r²SCAN gives W₄Ru (I4/mmm, no. 139) (on the lattice of W4Ag) a mean distance to the nearest neighbour of 2.748 Å and a mean distance from the Ru site to its 14 nearest neighbours of 2.947 Å.

r²SCAN predicts that orthorhombic PtSi (Pnma) (+2.25% shear strain between [010] and [100]) has a mean distance to the nearest neighbour of 2.415 Å, a shortest distance from Si to its first shell of neighbours of 2.415 Å and a longest distance from Si to its first shell of neighbours of 2.877 Å.

r²SCAN gives L12 titanium trialuminide (Pm3̄m, no. 221) (+1% uniaxial strain along [110], other dimensions held) a mean distance to the nearest neighbour of 2.797 Å, a shortest distance from Ti to its first shell of neighbours of 2.797 Å and a longest distance from Ti to its first shell of neighbours of 2.825 Å.

r²SCAN gives Sb4GaP4As (Imm2) (on the lattice of In4GaP4As) a mean distance to the nearest neighbour of 2.495 Å and a mean distance from the Sb site to its 4 nearest neighbours of 2.602 Å.

r²SCAN+D3(BJ) predicts that Ti₂Mo₂S₅Te₃ (P3m1, no. 156) (+2.25% uniaxial strain along [1-100], other dimensions held) has a mean distance to the nearest neighbour of 2.502 Å, a shortest distance from Mo to its first shell of neighbours of 2.433 Å and a longest distance from Mo to its first shell of neighbours of 2.727 Å.

r²SCAN gives Zn₂STe (P3m1, no. 156) (+3% uniaxial strain along [0001], other dimensions held) a mean distance to the nearest neighbour of 2.444 Å, a shortest distance from S to its first shell of neighbours of 2.364 Å and a longest distance from S to its first shell of neighbours of 2.454 Å.

r²SCAN gives Mg₂ZnS₃ (P3̄m1, no. 164) (on the lattice of Mg2ZnSe3) a mean distance to the nearest neighbour of 2.699 Å and a mean distance from the S site to its 6 nearest neighbours of 2.709 Å.

r²SCAN predicts that AlTiPt₆ (P4/mmm, no. 123) (on the lattice of MgTiPt6) has a mean distance to the nearest neighbour of 2.763 Å and a mean distance from the Al site to its 12 nearest neighbours of 2.780 Å.

r²SCAN predicts that YNiSiN (P4/nmm) (on the lattice of LaNiSiN) has a mean distance to the nearest neighbour of 2.058 Å and a mean distance from the Y site to its 5 nearest neighbours of 2.638 Å.

r²SCAN predicts that SnPbSi (Imm2) (on the lattice of SnGeSi) has a mean distance to the nearest neighbour of 2.496 Å and a mean distance from the Pb site to its 4 nearest neighbours of 2.640 Å.

r²SCAN predicts that Fe2Pt3 (I4/mmm) (on the lattice of Fe2Ni3) has a mean distance to the nearest neighbour of 2.454 Å and a mean distance from the Pt site to its 12 nearest neighbours of 2.515 Å.

HSE predicts that FrCs₄HBr₄ (I4/m, no. 87) (+3% uniaxial strain along [100], other dimensions held) has a mean distance to the nearest neighbour of 3.547 Å, a shortest distance from Cs to its first shell of neighbours of 3.432 Å and a longest distance from Cs to its first shell of neighbours of 3.893 Å.

r²SCAN gives cubic dimagnesium silicide (+2% biaxial strain in the (111) plane, other dimensions held) a mean distance to the nearest neighbour of 2.745 Å, a shortest distance from Si to its first shell of neighbours of 2.745 Å and a longest distance from Si to its first shell of neighbours of 2.787 Å.

r²SCAN gives dicobalt silicide (Co₂Si) (Fm3̄m, no. 225) (+2% biaxial strain in the (001) plane, other dimensions held) a mean distance to the nearest neighbour of 2.293 Å, a shortest distance from Si to its first shell of neighbours of 2.293 Å and a longest distance from Si to its first shell of neighbours of 2.293 Å.

r²SCAN predicts that Sc₃S₂ (R3̄m, no. 166) (+2.25% shear strain between [11-20] and [0001]) has a mean distance to the nearest neighbour of 2.570 Å, a shortest distance from S to its first shell of neighbours of 2.569 Å and a longest distance from S to its first shell of neighbours of 2.614 Å.

r²SCAN predicts that beta1-Cu₃Al (+2% uniaxial strain along [001], other dimensions held) has a mean distance to the nearest neighbour of 2.521 Å, a shortest distance from Cu to its first shell of neighbours of 2.521 Å and a longest distance from Cu to its first shell of neighbours of 2.521 Å.

HSE predicts that HgZn₃SeTe₃ (Pmm2, no. 25) (+1.12% shear strain between [100] and [010]) has a mean distance to the nearest neighbour of 2.607 Å, a shortest distance from Te to its first shell of neighbours of 2.653 Å and a longest distance from Te to its first shell of neighbours of 2.802 Å.

HSE gives disodium diselenide (NaSe) (C2/m, no. 12) (on the lattice of NaS) a mean distance to the nearest neighbour of 2.607 Å and a mean distance from the Se site to its first shell of neighbours of 2.369 Å.

r²SCAN gives SrZrCu2Zn2 (P-3m1) (on the lattice of SrZrPt2Zn2) a mean distance to the nearest neighbour of 2.741 Å and a mean distance from the Cu site to its 7 nearest neighbours of 2.683 Å.

r²SCAN gives AuCuF₆ (R3̄, no. 148) (+1.5% shear strain between [0001] and [11-20]) a mean distance to the nearest neighbour of 1.950 Å, a shortest distance from Cu to its first shell of neighbours of 1.939 Å and a longest distance from Cu to its first shell of neighbours of 1.947 Å.

r²SCAN gives NbTiC₂ (Pmmn, no. 59) (on the lattice of ZrTiC2) a mean distance to the nearest neighbour of 2.249 Å and a mean distance from the Nb site to its 6 nearest neighbours of 2.277 Å.

r²SCAN gives MgScAuPt (P4mm, no. 99) (on the lattice of MgScIrPt) a mean distance to the nearest neighbour of 2.729 Å and a mean distance from the Au site to its 14 nearest neighbours of 2.954 Å.

r²SCAN predicts that Ti3In (I4/mmm) (+2% uniaxial strain along [001], other dimensions held) has a mean distance to the nearest neighbour of 2.865 Å, a shortest distance from Ti to its first shell of neighbours of 2.865 Å and a longest distance from Ti to its first shell of neighbours of 3.018 Å.

r²SCAN predicts that CoCu5 (Cmmm) (on the lattice of PdCu5) has a mean distance to the nearest neighbour of 2.562 Å and a mean distance from the Co site to its 12 nearest neighbours of 2.575 Å.

r²SCAN predicts that InGaP₂ (P3m1, no. 156) (-2.25% uniaxial strain along [1-100], other dimensions held) has a mean distance to the nearest neighbour of 2.394 Å, a shortest distance from Ga to its first shell of neighbours of 2.351 Å and a longest distance from Ga to its first shell of neighbours of 2.409 Å.

r²SCAN gives alpha′-digallium trisulfide (Cc, no. 9) (remark: doubtful: two programs disagree under PBEsol) a mean distance to the nearest neighbour of 2.247 Å.

HSE06+D3 predicts that orthorhombic diantimony triselenide (-3% biaxial strain in the (010) plane, other dimensions held) has a mean distance to the nearest neighbour of 2.635 Å, a shortest distance from Se to its first shell of neighbours of 2.591 Å and a longest distance from Se to its first shell of neighbours of 2.761 Å.

r²SCAN gives barium silicide (BaSi₂) (P6/mmm, no. 191) (-3% biaxial strain in the (11-20) plane, other dimensions held) a mean distance to the nearest neighbour of 2.683 Å, a shortest distance from Ba to its first shell of neighbours of 3.377 Å and a longest distance from Ba to its first shell of neighbours of 3.429 Å.

r²SCAN gives HfZr₂GeC₄ (P3m1, no. 156) (on the lattice of HfZr2SiC4) a mean distance to the nearest neighbour of 2.093 Å and a mean distance from the Ge site to its 4 nearest neighbours of 2.064 Å.

r²SCAN predicts that Cs₂AuBr (Cmcm, no. 63) (on the lattice of Cs2AuCl) has a mean distance to the nearest neighbour of 3.395 Å and a mean distance from the Br site to its 6 nearest neighbours of 3.543 Å.

r²SCAN gives Lu2AuZn (Pm) (on the lattice of Y2AuZn) a mean distance to the nearest neighbour of 2.936 Å and a mean distance from the Lu site to its 7 nearest neighbours of 3.048 Å.

r²SCAN gives Sc₃In₂GaN₆ (P3m1, no. 156) (+1.12% shear strain between [1-100] and [0001]) a mean distance to the nearest neighbour of 2.072 Å, a shortest distance from In to its first shell of neighbours of 2.137 Å and a longest distance from In to its first shell of neighbours of 2.189 Å.